First-principles data

Task: estimate the RPBE on r²SCAN geometries result for an extra P atom in amorphous Ti37Al27C36 (relaxed from the largest voids, mean over sites) (remark: the same calculation in r2SCAN missed its lab check; a learned potential made the glass; single hops understate the barrier to diffusion).
Answer: lowest barrier for a single hop 0.97 eV and E_sol at the TS of the minimum-barrier hop (vs. bulk P) 0.53 eV

Q: What does PBEsol on r²SCAN geometries give for Ir_i in amorphous TaN (relaxation started from the biggest holes in the network, averaged over sites) (remark: the same calculation in r2SCAN missed its lab check; a learned potential made the glass; other atoms move most in some hops; the glass settled further at some sites; single hops understate the barrier to diffusion)?
A: The lowest barrier for a single hop is 1.80 eV and the E_sol at the TS of the minimum-barrier hop (vs. bulk Ir) is 2.31 eV.

Q: What does RPBE on r²SCAN geometries give for Au_i in amorphous Zr₆₁Ni₃₉ (relaxation started from the biggest holes in the network, averaged over sites) (remark: the same calculation in r2SCAN missed its lab check; a learned potential made the glass; single hops understate the barrier to diffusion)?
A: The lowest barrier for a single hop is 0.86 eV.

Task: estimate the r2SCAN result for Rh_i in amorphous Ru₅₀Ta₅₀ (relaxation started from the biggest holes in the network, averaged over sites) (remark: this method missed its lab check; a learned potential made the glass; other atoms move most in some hops; single hops understate the barrier to diffusion).
Answer: lowest barrier for a single hop 1.01 eV